Calculated properties

* silicon, Pt_{Si}-F_{i} pair: r²SCAN (remark: at or just beyond a band edge in HSE06) trap level Et − Ev (1−/2−) 0.99 eV